Computed values

compound & method & remark & separated-electrode WF [eV] & unrelaxed work of adhesion [J m-2] \\
\hline
Ru3Ca on amorphous HfO2 & r2SCAN & a learned potential made the glass & 2.69 & 2.44 \\